| formula | space group | case | theory | result | observed |
|---|---|---|---|---|---|
| Sr$_{3}$NiCu$_{2}$ | Cmcm, orthorhombic | - | DFT-r2SCAN | formation energy from the elements -0.05 eV per atom | - |
| Y$_{3}$BiO$_{6}$ | Ia$\bar{3}$, cubic | - | DFT-r2SCAN | shear elastic modulus 58 GPa; elastic modulus (E) 153 GPa | - |
| cubic potassium tantalate | - | - | DFT-PBEsol | ρ$_{calc}$ 7.03 g/cc; energy relative to competing phases -79 meV/atom | density 7.012 g/cm³ (cubic perovskite) |
| Cu$_{4}$ZnAl | Amm2, orthorhombic | slab: large | DFT-r2SCAN | r²SCAN adsorption energy of H -0.19 eV; ΔE$_{ads}$(CH$_{3}$) at the r²SCAN level 0.75 eV | - |
| BeZnSi2As4 | I-4 | (100) surface | the study of adsorption in HSE06+D4 (starting from r2SCAN's structures) | ΔE$_{ads}$(CO) at the HSE06-D4 level -0.82 eV | - |
| Ni$_{2}$PtSi$_{6}$ | C2/c, monoclinic | (13$\bar{3}$)-oriented surface, nonmagnetic calculation | DFT-r2SCAN | γ$_{surf}$ 1.10 J/m2 | - |
| ScInTiO$_{5}$ | Pnma, orthorhombic | (101)-oriented surface | DFT-r2SCAN | γ$_{surf}$ 0.84 J/m2 | - |
| Li9Ir8Al19 | P-31m | - | DFT-r2SCAN | formation energy from the elements -0.72 eV per atom | - |
| BaSrV$_{4}$N$_{8}$ | P$\bar{3}$1m, trigonal | - | DFT-r2SCAN | ρ$_{calc}$ 4.35 g/cc; energy relative to competing phases -34 meV/atom; cohesion energy 5.54 eV per atom | - |
| NbCoSi$_{2}$ | Pbam, orthorhombic | elements: metals | DFT-r2SCAN | lowest antisite pair formation energy 2.13 eV | - |
| MgHgO$_{2}$ | R$\bar{3}$m, rhombohedral | - | HSEsol | atomic volume 13.0 Å³/atom | - |
| SrZn$_{7}$Ge$_{8}$As$_{16}$ | P$\bar{4}$, tetragonal | - | DFT-HSE06 | ρ$_{calc}$ 5.07 g/cc; energy relative to competing phases 82 meV/atom | - |